Crystal, Symmetry, Case, Method, Remark, Formation energy [eV]
BiSI, Pnma, "neutral vacant S site, vs. pure elements, 24 atoms/cell", PET-OMat-S+D3(BJ) (machine-learned potential), doubtful: it relaxed to a cell whose proportions differ from the given one's by over 8%, 1.67
ZrTi3O8, P1, "neutral O vacancy (site 6 of 8), 24-atom cell, from the pure elements", PBE, -, 4.88
FeNiB2, Amm2, "neutral Fe on the Ni site, vs. pure elements, 24 atoms/cell", MACE-MPA-0 (machine-learned potential), -, -0.46
Ta2Ag, Cmmm, "neutral vacant Ta site (14-fold site), 36-atom host supercell, Ag-rich regime", r²SCAN, -, 2.55
PbZnO2, P4/nmm, "neutral Pb-on-Zn antisite, 32-atom cell, from the pure elements", vdW-DF-cx, doubtful: it includes the strain energy of another functional's geometry, 1.68
half-Heusler TaFeSb, -, "neutral Sb on the Fe site, vs. pure elements, 24 atoms/cell", r²SCAN, -, 8.73
ThCr2Si2-type BaRh2As2, -, "neutral vacant As site, vs. pure elements, 25 atoms/cell", PET-MAD-S 1.6 (machine-learned potential), -, 2.53
Hf3TaSe7Te, P3m1, "neutral vacant Se site (site 7 of 7), vs. pure elements, 36 atoms/cell", PBE+D3(BJ), -, 3.69
K2MoO4, Fd-3m, "neutral interstitial O, vs. pure elements, 28 atoms/cell", r²SCAN, -, 1.10
ordered LiTa0.5Nb0.5O3, R3, "neutral vacant Nb site, vs. pure elements, 40 atoms/cell", WC, doubtful: it includes the strain energy of another functional's geometry, 17.71
ScGaS3, -, "neutral vacant Sc site in a sheet, vs. pure elements, 35 atoms/cell", PBE, -, 8.59
LiMg14Zr, Amm2, "neutral vacant Mg site (site 2 of 7), vs. pure elements, 32 atoms/cell", PET-OMat-S (machine-learned potential), -, 0.94
cubic Laves phase LuAl2, -, "neutral vacant Al site, 24-atom host supercell, Al-rich regime", r²SCAN, -, 2.22
Sc3InN4, I4/mmm, "neutral In vacancy, 32-atom cell, from the pure elements", r²SCAN, -, 5.12
ordered MoS0.5Te1.5, P3m1, "neutral S on the Mo site (next to 6 Te), vs. pure elements, 24 atoms/cell", MACE-MPA-0 (machine-learned potential), doubtful: it includes the strain energy of another functional's geometry, 2.18
ordered Li2AuSi0.5Sn0.5, R3m, "neutral vacant Au site (11-fold site), vs. pure elements, 32 atoms/cell", PBEsol, -, 1.79